First-principles data

Within PET-MAD-S 1.6 (machine-learned potential), AlBNSb (space group P3m1) is found to have a lowest optical phonon at the zone centre (negative if imaginary) of -79.72 cm⁻¹.
rubidium barium phosphide (RbBaP) (space group F-43m) (constrained to the KBaP lattice) was studied in WC, where its onset of strong absorption (10 per μm) equals 1.920 eV, its reflectance at 589 nm equals 33.60 %, its refractive index at 589 nm equals 3.536, its extinction coefficient at 589 nm equals 0.853, its refractive index at 193 nm equals 1.045 and its extinction coefficient at 193 nm equals 1.755.
C22H24S2 (space group P-1) (pressure: 2 GPa) was studied in SCC-DFTB+LJ (tight binding), where its calculated smallest direct gap equals 2.753 eV.
Within RPA@r2SCAN, ScZr2In3 intermetallic (space group Cmmm) is found to have a formation energy of -0.41 eV/atom.